In2B2NAs3 (space group Amm2) / r2SCAN / density of states within about 0.2 eV of the Fermi energy: 0.398 states/eV per atom